Simulation summary

CsCl-type rhodium aluminide / r2SCAN+rVV10 / volume 13 Å³ per atom